Ca2GeSe4 (space group P2_1/m) / r2SCAN (remark: doubtful) / effective mass of electrons: 0.69 m0